DFT results

Calculations on the second transition state in the aqueous cleavage of the Y-O bond of Y(OH)2(H2O)-OSi(OH)3 (a cluster model of a silicate of Y) by HF with H3O⁺ (3 further explicit waters, etchant at 1 mol/L, its parts already together, a path on which the metal first binds the new group; at this point: Y-O breaks) with B3LYP-D4/C-PCM yield a d(Y–O) for the bond to the leaving group of 3.068 angstrom and an unsigned wavenumber of the imaginary mode of 88 cm-1.